La2AsBi [R-3m], (10-10) surface, 7.7 Å film by r2SCAN meta-GGA → calculated band gap 0.00 eV
ZrSnS3Se [Imm2], niobium substitutional on tin (NbSn), site fraction 1/4 by DFT-LDA → calculated gap between filled and empty levels 0.000 eV
IrPtPd4Ge8 [P-1] by r2SCAN meta-GGA → mean distance from Ir to its 6 nearest neighbours 2.495 Å
Zn6Te5S [P31m] by Stillinger-Weber (force field) → volume 26.8 Å³/atom
Ga3B2P5 [R3m], Si substituting for Ga (site 3 of 3), 1 in 9 by DFT (PBEsol) → calculated widest gap near the Fermi level 0.245 eV, calculated gap between filled and empty levels 0.000 eV
Nb2RuSi2 [C2/m], neutral silicon antisite on the niobium site (SiNb), calculated in a cell of 30 atoms by r2SCAN meta-GGA → mean outward shift of the defect site's first shell of neighbours -0.007 Å, largest shift of a host atom 0.173 Å
Pt2Ge [P31m] by HSE06 hybrid DFT → density of states within about 0.4 eV of the Fermi level 0.179 states/eV per atom
lithium niobite (LiNbO2), tungsten substitutional on niobium (WNb), site fraction 1/8 by vdW-DF-cx+U → calculated widest gap near the Fermi level 1.510 eV, calculated gap between filled and empty levels 0.000 eV
YbGd2In3 [P-3m1] by r2SCAN meta-GGA → formation energy -0.60 eV/atom
Sc3Zn4Si2 [P31m], indium substitutional on silicon (InSi), site fraction 1/6 by OFR2 (remark: doubtful: it includes the strain energy of another functional's geometry) → substitution energy 0.95 eV
Hf8C4N [R-3m] by r2SCAN+SOC (remark: doubtful: it includes the strain energy of another functional's geometry) → formation energy -1.06 eV/atom
Rh2CuAl3 [P4/mmm] by PET-OMat-S (machine-learned potential) → elastic constant C44 101.4 GPa, Poisson's ratio (Hill average) 0.298, longitudinal speed of sound in a polycrystal 5.971 km/s, transverse speed of sound in a polycrystal 3.203 km/s, elastic Debye temperature 447.5 K